Computed values

Formula & Space group & Case & Functional & Remark & Result \\
\hline
transition state for C diffusion into Ti(0001) & - & 1.9 C atoms/nm², between its most stable site up to 2.15 Å deep and that 2.15 to 4.3 Å deep & rev-vdW-DF2 & magnetic, but relaxed without spin; a whole plane shifted sideways, so it may depend on the slab's size & height of C relative to the top atomic plane of the clean surface -1.89 Å; shortest C–Ti distance 2.02 Å; C Bader charge -1.88 e \\
reaction SiH3CH3* → SiH2CH3* + H* on Si-terminated PtSi(011) (axes b < a < c) precovered with 7.6 F per nm² & - & 1.58 nm² cell & RPBE//rev-vdW-DF2 & the layer has a lower arrangement that the search missed; the saddle has no imaginary mode on a rigid slab; the surface itself rearranges; counts from the reactant's rearranged layer; the top may be too high, as its layer is in a higher form than the reactant's; may include a further rebuilding of the surface; any barrier to entering the layer is left out & transition-state energy referenced to the vapour-phase reactant 1.02 eV \\
interstitial H near the interface of ZrO2/SiO2 on Si(001) & - & 0.3 Å into the amorphous SiO2 from interface 4, the lower (001) face of Si against SiO2, bonded to 1 O at charge +1, bonded to 1 Si at charge -1, Fermi level at the VBM of Si, against H2 molecules & hybrid DFT (HSE06) & one site in one model; its depth differs with its charge; not checked against measurements & formation energy (q = +1) 0.29 eV; formation energy (q = -1) 1.33 eV \\
CH3CH2OH adsorbed on Ir(111) precovered with 2.5 Me-amd per nm² & - & 1.61 nm² cell, Me-amd: N,N'-dimethylacetamidinate & r²SCAN+rVV10//rev-vdW-DF2 & the same calculation in rev-vdW-DF2 missed its lab check on clean surfaces & E_ads (negative if bound) -0.89 eV \\
Ru(0001), with a quarter layer of O in hcp hollows (2×2) & - & C atom (bonded to H, 2 C and Ru; one of 5 alike) of intact adsorbed (2,4-dimethylpentadienyl)(ethylcyclopentadienyl)ruthenium, coverage 0.99 per nm² & RPBE ΔSCF on r²SCAN+rVV10 geometries & not checked against measurements & core-level C 1s binding-energy shift (relative to C bonded to H, 2 C and Ru in gaseous Ru(EtCp)(dmpd), a mean over 5 such atoms, after adding the adsorbate-free surface's work function) 0.29 eV \\
gaseous SbCl2(SMe) & - & name: dichloro(methanethiolato)antimony & G0W0@ωB97X-D3(BJ)//ωB97X-D3(BJ) & not checked against measurements & binding energy of occupied level 2, counted from the highest, with levels of like energy grouped 10.1 eV; binding energy of occupied level 3, counted from the highest, with levels of like energy grouped 11.4 eV; binding energy of occupied level 4, counted from the highest, with levels of like energy grouped 11.8 eV; binding energy of occupied level 5, counted from the highest, with levels of like energy grouped 12.5 eV; binding energy of occupied level 6, counted from the highest, with levels of like energy grouped 13.6 eV; binding energy of occupied level 7, counted from the highest, with levels of like energy grouped 13.7 eV \\
rhombohedral bismuth selenide & - & Ta(Bi) defect, in the growth that favours it most, with chemical potentials relative to the elements of -1.35 eV for Ta and 0 eV for Bi & r²SCAN+rVV10 with HSE06 band edges & not checked against measurements & E_form at the VBM (q = +2) -0.46 eV; E_form (EF at midgap) 0.35 eV \\
non-crystalline In–Ga–Zn oxide with [In]:[Ga]:[Zn] = 3:1:1 & - & O atom (bonded to 1 In and 2 Ga at 1.86 to 2.08 Å), defect-free, quenched sample 8 & LAK on r²SCAN geometries & such values missed their lab check; a learned potential made the glass & ¹⁷O QCC (C_Q) 5.69 MHz \\
TaI5 adsorbed on the Si-terminated TaSi2(10-12) surface precovered with 11.8 Si atoms/nm² & - & 1.53 nm² cell & r²SCAN+rVV10//rev-vdW-DF2 & the same calculation in rev-vdW-DF2 missed its lab check on clean surfaces; an adsorbed state may be short-lived & E_ads (negative if bound) -2.45 eV \\
rearranged form of bare monoclinic HfO2(001), then modified (added HCl: 0.9 per nm²) & - & recoil ejection of H from the surface, kick along the outward normal to the H atom, which has 1 H-O bond to the surface and is outermost, 1.06 nm² cell at 0 K, one trajectory after a recoil of 5.566 eV & r²SCAN molecular dynamics & - & hydrogen height increase Δh at 1.82 fs 0.53 Å; hydrogen height increase Δh at 4.69 fs 1.04 Å; hydrogen height increase Δh at 9.85 fs 1.54 Å; hydrogen height increase Δh at 17.45 fs 2.06 Å \\
amorphous In-Ga-Zn oxide (In:Ga:Zn = 1:3:6) & - & Zn atom (bonded to 4 O; 1.98 Å from the defect) at an O vacancy (charge +2; the missing O was bonded to 1 In and 3 Zn; nearest metals Zn at 2.0 Å, Zn at 2.0 Å, In at 2.4 Å, Zn at 2.5 Å and Zn at 2.9 Å) & HSE06 on r²SCAN geometries & such values missed their lab check; a learned potential made the glass & electric quadrupole interaction constant C_Q(⁶⁷Zn) 26.8 MHz \\
OSG network (SiCOH) of composition Si22C22O33H66 with as many CH3 groups as silicon atoms & - & one NO molecule, at one cell's lowest site, centred 2.16 Å from the nearest atom of the undisturbed glass, closest contact N to H 2.45 Å & r²SCAN+rVV10 & not checked against measurements; the glass is a bond-switching model; the search can miss sites where the gas takes an electron or reacts & insertion energy (from the gas phase, negative when bound) -0.24 eV; zero-point correction to the dissolution energy 0.02 eV \\
AlN (aluminum nitride) & - & nearest-neighbor Ge(Al)–O(N) pair, charge +1, spin 1/2, about Cs symmetry, nucleus: Al with 4 N at 1.87 to 1.90 Å, 6.31 Å from the atom with the most spin, mean of 2 alike & r²SCAN on HSE06 geometries & this charge is never the stable one & ²⁷Al nuclear quadrupole coupling constant (NQCC) 2.02 MHz; Voronoi atomic spin population ρ 0.002 electrons \\
hydroxylated wurtzite ZnO(10-10), with 3.0 terminal OH, 3.0 bridging OH and 3.0 H2O per nm² & - & surface Zn atom (bonded to 4 O, and to O of the adsorbate; 1.4 Å below the adsorbate-free surface's top heavy atom) beside reacted acetic acid (split into C2H3O2 (on Zn) and H (on O)), coverage 0.75 per nm² & r²SCAN on r²SCAN+rVV10 geometries & other products may be lower & ground-state q_Bader(Zn) 1.35 e; Bader charge of Zn with the core hole (hole charge included) 1.94 e \\
reaction Sc(acac)3* → Sc(CH3C(O)CHC(CH2)O)(acac)2* + H* on Al/Sc-terminated Al3Sc(111) precovered with 15.3 Al per nm² & - & 2.03 nm² cell, acac: acetylacetonate & rev-vdW-DF2 & this method missed its lab check on clean surfaces' barriers; the surface itself rearranges; the layer rearranges into a higher form than its reference, and a lower one may exist & transition-state energy referenced to the vapour-phase reactant -1.07 eV \\
m-phase HfO2 (P21/c) with a cerium content of 12.5% of all cations & - & clamped to the polar phase's (111) plane at +2% biaxial strain, in its own lowest orientation, one quasi-random Hf28Ce4O64 cell & DFT (r2SCAN) & not checked against measurements & ΔE vs. polar Pca21 film 3.6 meV per formula unit \\
Zr-site Si in amorphous Zr41Si11N48 & - & mean over sites & PBEsol on r²SCAN geometries & not checked against measurements; a learned potential made the glass; sites were chosen for an easy hop of the host's atom & migration barrier into a neighboring Zr vacancy 1.47 eV \\
Ru-site Hf in amorphous Ru72B28 & - & mean over sites & DFT (r2SCAN) & not checked against measurements; a learned potential made the glass; only 1 site gave a value; sites were chosen for an easy hop of the host's atom & migration barrier into a neighboring Ru vacancy 0.52 eV \\
Pd2Si & P-62m & Mo migration by the vacancy mechanism, on Pd's site, paired with a vacancy of Pd & PBEsol on r²SCAN geometries & not checked against measurements & impurity–vacancy binding energy (positive if attractive) 0.20 eV \\
TiN(111), with a full layer of NH in the places of the next N & - & reaction N-H* + BCl3 → N-BCl2* + HCl (first ligand exchange), 0.93 nm² cell & r²SCAN+rVV10 & not checked against measurements & reaction energy with both reactants and products at infinite separation -0.81 eV; E_rxn with the gaseous product still adsorbed, relative to the separated reactants -1.14 eV; product desorption energy 0.33 eV \\
GaN (gallium nitride) & - & nearest-neighbor Al(Ga)–Ca(Ga) pair, charge +1, spin 1, about C1 symmetry, nucleus: Al with 4 N at 1.85 to 1.91 Å, part of the defect, 4.0 Å from the atom with the most spin & PBEsol on HSE06 geometries & the isotropic part lacks core polarization & ²⁷Al isotropic hyperfine coupling constant -2.17 MHz; ²⁷Al dipolar hyperfine coupling b (A∥ = a_iso + 2b) 0.15 MHz \\
amorphous In-Ga-O with In:Ga = 1:5 & - & O atom (bonded to 2 In and 1 Ga; 3.55 Å from the defect) at interstitial H (charge +1; as a hydroxyl; nearest metals Ga at 2.4 Å, In at 2.6 Å, Ga at 2.7 Å, Ga at 2.9 Å and Ga at 3.0 Å) & LAK on r²SCAN geometries & such values missed their lab check; a learned potential made the glass & ¹⁷O QCC (C_Q) 4.34 MHz \\
gas-phase ion-pair formation e⁻ + SbH2(NHtBu) → SbH2⁻ + NHtBu⁺ (rearranged) + e⁻ & - & - & B2GP-PLYP-D3(BJ)//ωB97X-D3(BJ) & not checked against measurements & thermochemical threshold at 0 K 6.02 eV \\
anatase titanium dioxide & I4_1/amd, no. 141 & vanadium substitutional on Ti, charge -1, spin 1, about C2v symmetry, nucleus: O with 2 Ti at 1.88 to 1.95 Å and 1 V at 1.97 Å, 1.97 Å from the atom with the most spin, mean of 2 alike & DD-PBE0 on HSE06 geometries & - & ¹⁷O isotropic hyperfine coupling constant 4.56 MHz; electron–nuclear dipolar coupling constant T for ¹⁷O (A∥ = A_iso + 2T) -0.42 MHz; Voronoi atomic spin population ρ 0.004 electrons \\